Calculated properties

When SrCa$_3$Po$_4$ [Pm$\bar{3}$m, #221] ((110) biaxial strain, ε$_∥$ = +1.5%, ε$_⊥$ = 0) is calculated with HSE06, the computed smallest direct gap is 2.171 eV, the median energy of the optical transitions is 5.094 eV, the energy relative to the unstrained cell is 4.901 meV/atom and the mean in-plane stress, positive in tension is 1.061 GPa.
We ran HSE06 on GaBSi$_4$P$_2$ [I$\bar{4}$, #82] and found that its computed smallest direct gap is 0.876 eV.
We ran HSEsol on germanium carbide [P6$_3$/mmc, #194] and found that its computed smallest direct gap is 1.133 eV.
We ran RS-DDH on Si$_3$TeO$_8$ [C2, #5] (fixed TeSe$_3$O$_8$ cell) and found that its computed smallest direct gap is 5.820 eV.